When the gas-phase reaction CdMe2 → CdMe + Me is calculated with a collision-limit estimate on ωB97M-V//PBE0-D3(BJ) (remark: not checked against measurements; may be wrong, to judge by measurements), the log10(k∞,max/s⁻¹) at 200 °C is -11.7, the log10(k∞,max/s⁻¹) at 300 °C is -6.5 and the log10(k∞,max/s⁻¹) at 400 °C is -2.8. We ran r2SCAN + defect scattering theory on off-center Cl_Nb in triniobium aluminide in Pm-3n, No. 223 (remark: not checked against measurements; the lattice has imaginary phonons in one or more functionals; may not be converged with the cell's size; may depend on the cell's size) and found that its Δρ0/c in the dilute limit is 46.4 μΩ cm per at.%. When HfO2:Al (monoclinic P21/c, Al = 6.25% of cations, compensating V_O = 1.56% of O sites, adjacent cation planes ⊥ polar-phase b filled sequentially with Al) (stress-free, Hf30Al2O63 cell) is calculated with hybrid DFT (HSE06) (remark: not checked against measurements), the computed bandgap energy (counting any defect levels) is 5.56 eV. When hydrogen interstitial near the heterointerface of an amorphous HfO2 film on amorphous SiO2 (0.7 Å into the amorphous SiO2 from interface 2, bonded to 1 O at charge +1, bonded to 1 Hf at charge -1) is calculated with TASK (remark: one site in one model; the H stays a proton, with its electrons on the stack's own atoms; its depth differs with its charge; the same calculation in HSE06 missed its lab check), the effective correlation energy U_eff at charge state 0 is -3.41 eV. When an O atom (bonded to 2 Ga and 1 Zn; 3.62 Å from the defect) at an O vacancy holding two H (charge +2; as one H on metal and a hydroxyl; the missing O was bonded to 2 Ga and 1 Zn; nearest metals Ga at 1.9 Å, Ga at 2.0 Å, Zn at 2.9 Å, Ga at 3.3 Å and Ga at 3.3 Å) in In-Ga-Zn oxide (amorphous, 1:3:2 metal atomic ratio) is calculated with DFT (r2SCAN) (remark: such values missed their lab check; a learned potential made the glass), the oxygen-17 quadrupolar coupling C_Q is 5.91 MHz and the quadrupole asymmetry parameter η is 0.38. We ran PBE0-D3(BJ)/SMD//B3LYP-D4 on the ring opening of Si(OH)2O(SiH2O) (a cluster model for strained SiO2) by H3PO4 in water at the Si–O bond of Si(OH)2-O (3 further explicit waters, etchant at 1 mol/L, associative path) (remark: this method missed its lab check; the change with temperature is unreliable) and found that its lg(k/s⁻¹) per bond from Eyring theory at 80 °C and c(etchant) = 1 mol/L is 8.0 and its lg(k/s⁻¹) per bond from Eyring theory at 160 °C and c(etchant) = 1 mol/L is 7.0. When a Ga atom (bonded to 4 O at 1.84 to 1.91 Å) in amorphous In-Ga-Zn oxide (In:Ga:Zn = 3:1:2) (defect-free, quenched sample 2) is calculated with LAK on r2SCAN geometries (remark: such values missed their lab check; a learned potential made the glass), the ⁷¹Ga QCC (C_Q) is 28.4 MHz. When the reaction O-H* + Hf(MeCp)2Me(OMe) → O-Hf(MeCp)2(OMe)* + CH4 (Hf(MeCp)2Me(OMe) = methoxo(methyl)bis(methylcyclopentadienyl)hafnium) on amorphous Ta2O5 with 4.7 OH per nm² (1.27 nm² cell, gas at 10 Pa) is calculated with transition-state theory on optB88-vdW//r2SCAN+rVV10 (remark: r2SCAN+rVV10 missed its lab check on sticking probabilities; one patch of a glass that a learned potential made; the adsorbed molecule has a nearly broken bond; the slab has a lower form), the Arrhenius activation energy of the reaction from the adsorbed state at 250 °C is 0.49 eV and the log10 of the rate constant from the adsorbed state in s⁻¹ at 250 °C is 7.8. We ran rev-vdW-DF2 on a single carbon adatom on the clean tantalum-terminated (0001) surface of θ-TaN and found that its adatom–Ta bond length (shortest) at the lowest-barrier diffusion transition state is 1.99 Å, its elevation above the unadsorbed surface's outermost atom at the activated state of the easiest hop is 1.25 Å, its Bader charge at the saddle point of the lowest-barrier hop is -1.34 e and its size of the adatom's Hirshfeld spin moment at the activated state of the easiest hop is 0.00 Bohr magnetons. When Co_Ta in tantalum disilicide in P6_222, No. 180 is calculated with r2SCAN + defect scattering theory (remark: not checked against measurements; it's magnetic in only some functionals), the direction-averaged residual resistivity per atomic percent in the dilute limit is 77.9 μΩ cm per at.%, the a-axis residual resistivity per atomic percent in the dilute limit is 89.0 μΩ cm per at.% and the dilute-limit defect resistivity per at.% for current along c is 55.7 μΩ cm per at.%. When the gas-phase reaction CrCl → Cr + Cl is calculated with a collision-limit estimate on r2SCAN-D4//PBE0-D3(BJ) (remark: not checked against measurements), the log10(k∞,max/s⁻¹) at 200 °C is -27.0, the log10(k∞,max/s⁻¹) at 300 °C is -19.7 and the log10(k∞,max/s⁻¹) at 400 °C is -14.6. We ran rev-vdW-DF2 on the NiSi(010) surface step CH3CH2CH2(ad) → CH3CHCH2(ad) + H(ad) (Ni/Si-terminated, cell edges b < a < c) (remark: not checked against measurements) and found that its reaction energy with each species adsorbed separately is -0.44 eV. When an O atom (bonded to C, and to Ga of the surface) of intact adsorbed acetic acid on GaN(10-10) (clean surface) (coverage 1.01 per nm²) is calculated with r2SCAN ΔSCF on r2SCAN+rVV10 geometries (remark: its lab check passed, but had no case like this; at best metastable, as a reacted form is lower), the O 1s core ionization energy (relative to the vacuum level of the surface with no adsorbate, calibrated using one experimental peak) is 535.19 eV. We ran transition-state theory on RPBE//r2SCAN+rVV10 on the reaction H* + H* → H2(g) (recombinative desorption) at the two atoms of one dimer (Si-H and Si-H) on otherwise clean pseudomorphic Si0.25Ge0.75(001)-2×1 on Si (−3.0% in-plane strain) (2.36 nm² cell) (remark: r2SCAN+rVV10 missed its lab check on barriers; one random arrangement of the alloy) and found that its log10[k(300 °C)/s⁻¹] is -5.8, its log10[k(400 °C)/s⁻¹] is -2.9 and its log10[k(500 °C)/s⁻¹] is -0.8. We ran r2SCAN+rVV10 on the reaction O-H* + PCl3 → O-PCl2* + HCl on amorphous SiO2 surface with an OH density of 4.1 nm⁻² (1.45 nm² cell) (remark: this method missed its lab check on barriers; one patch of a glass that a learned potential made; the slab has a lower form) and found that its energy barrier with respect to the adsorbed state is 1.42 eV and its apparent activation energy relative to the separated reactants is 0.79 eV. When a single Cu adatom on one layer of pseudomorphic Nb on Ta(110) is calculated with r2SCAN+rVV10 (remark: not checked against measurements; the added element's arrangement is assumed), the ΔE_hop, easy direction is 0.269 eV.